Simulation summary

Within PET-OMat-S (machine-learned potential), the (11-20) surface of TiMoC (P3m1) (6.0 Å film) is found to have a surface energy of 3.00 J/m².

Within GGA-PBEsol, the (010) face of In3GaAs2Sb2 (Cm) (film 11.0 angstroms in thickness) is found to have a surface energy of 0.50 J/m².

A neutral B interstitial in δ-Pd2Al3 (P-3m1) (30-atom cell) was studied in TPSS, where its density of states within about 0.4 eV of the Fermi level equals 0.261 states/eV per atom.

Within r2SCAN+rVV10, a neutral Zr vacancy in TiZrS2Se2 (P-3m1) (24-atom cell) is found to have a mean outward shift of the defect site's first shell of neighbours of -0.020 Å and a largest shift of a host atom of 0.020 Å.

The (001) face of Ti2Ag (I4/mmm) (film 17.8 angstroms in thickness) was studied in r²SCAN, where its work function equals 3.93 eV.

A zirconium-for-titanium substitution in TiMo2 (Fmmm) (12.5% Zr-doped) was studied in GGA-PBEsol, where its lattice constant a equals 3.131 Å, its lattice constant b equals 4.537 Å, its lattice constant c equals 13.18 Å, its mean distance from the doped site to its 8 nearest neighbours equals 2.772 Å and its change in volume per atom equals 1.344 %.

Within GGA-PBE, neutral antisite sulfur on the selenium sublattice in WZrS3Se (P3m1) (simulation box of 24 atoms) is found to have a density of states within about 0.4 eV of the Fermi level of 0.201 states/eV per atom.

Sc3AlIn2N6 (C2/m) was studied in HSE, where its calculated band gap equals 2.47 eV.

HgCdTe2 (Fdd2) was studied in GGA-PBEsol, where its lattice constant a equals 9.205 Å, its lattice constant b equals 9.209 Å, its lattice constant c equals 13.00 Å, its density equals 6.848 g/cm³, its mean distance to the nearest neighbour equals 2.815 Å and its mean distance from Hg to its 4 nearest neighbours equals 2.821 Å.

The (010) surface of Zr4CN3 (C2/m) (4.8 Å film) was studied in GGA-PBEsol, where its density of states within about 0.2 eV of the Fermi level equals 0.682 states/eV per atom.

Within GGA-PBEsol, the (001) surface of Pb3Se2Te (Immm) (13.2 Å film) is found to have an ionization potential of 4.63 eV.

Within r²SCAN, half-Heusler TaFeSb is found to have a formation energy of -0.19 eV per atom.

Within r²SCAN, the (110) surface of CsTlClI (P4mm) (3.4 Å film) is found to have a surface energy of 0.11 J/m².

Within GGA-PBE, the (11-20) face of CdSnTe3 (R3m) (film 4.4 angstroms in thickness) is found to have a surface energy of 0.01 J/m².

Within vdW-DF-C09, an yttrium-for-calcium substitution (site 1 of 3) in CaZnO2 (P3m1) (substitution level 1/12) (remark: doubtful: the moment doesn't fit the electron count, so bands are partly filled on this k-mesh) is found to have a net spin moment of the cell of 0.555 μB and a largest spin moment on one atom of 0.026 μB.

Within GGA-PBE, Y2Sc2AlInN6 (C2) is found to have a mean distance from In to its 6 nearest neighbours of 2.404 Å and a mean distance from Al to its 6 nearest neighbours of 2.232 Å.

A sheet of Sb8PTe11 was studied in DFT-LDA, where its calculated widest gap near the Fermi level equals 0.673 eV and its calculated gap between filled and empty levels equals 0.000 eV.

The (010) face of Ge5STe4 (Cm) (film 6.1 angstroms in thickness) was studied in GGA-PBEsol (remark: doubtful: it includes the strain energy of another functional's geometry), where its surface energy equals 0.46 J/m².

An isolated sheet of As2Si3O9 (P63/m) (2 monolayers) was studied in PBE+D3(BJ), where its mean distance to the nearest neighbour equals 1.659 Å, its height between the outermost atoms equals 9.138 Å and its mean spacing of the layers equals 4.705 Å.

Within GGA-PBEsol, InGaAl2S6 (Cm) (remark: doubtful) is found to have a mean distance from Ga to its 4 nearest neighbours of 2.304 Å.

Within GGA-PBE, BaSrTi2O6 (R3m) is found to have a lattice constant a of 5.653 Å and a lattice constant c of 13.93 Å.

A sheet of SbGaSe2Te (R3m) (1 layer) was studied in PET-MAD-S 1.6 (machine-learned potential) (remark: doubtful: it includes the strain energy of another functional's geometry), where its formation energy equals -0.31 eV per atom.

CaC2 (Cmcm) was studied in rSCAN (remark: doubtful: it includes the strain energy of another functional's geometry), where its formation energy equals -0.13 eV per atom. In the lab, CaC2 (I4/mmm) shows a formation enthalpy of -62.7 kJ/mol, or -0.217 eV/atom (298 K).

LuNbO4 (P21) was studied in GGA-PBE, where its shear modulus (Hill average) equals 76.43 GPa, its Young's modulus (Hill average) equals 197.3 GPa, its Poisson's ratio (Hill average) equals 0.290, its longitudinal speed of sound in a polycrystal equals 5.811 km/s and its transverse speed of sound in a polycrystal equals 3.158 km/s.